reconstructed OH-terminated amorphous SiO2 surface with 4.1 HCl/nm² added, recoil ejection of SiCl2 from the surface, SiCl2 launched as a whole along the outward normal, its Si having 2 bonds to surface O and lying 2.29 Å below the outermost atom, 1.45 nm² surface cell, T = 0 K by r2SCAN meta-GGA (remark: a learned potential made the glass) -> mean length of its Si–O bonds with the surface prior to the kick 1.62 Å, mean r(Si-Cl) in the group before the kick 2.02 Å, net charge of the group from Bader analysis before the impulse 1.61 e, Bader effective charge of the struck silicon atom before momentum transfer 3.09 e, mean Bader charge ⟨q_O⟩ of its bonding partners before the recoil -1.62 e